Computed values

Ti3PtCuAl10 (P4/mmm, No. 123) by DFT (r2SCAN) -> net magnetic moment μ 0.00 μ_B/atom